{"compound": "B₄AlSb₃As₂", "space_group": "Imm2, orthorhombic", "method": "PBE", "average distance between As and its 3 nearest neighbours [Å]": 2.147}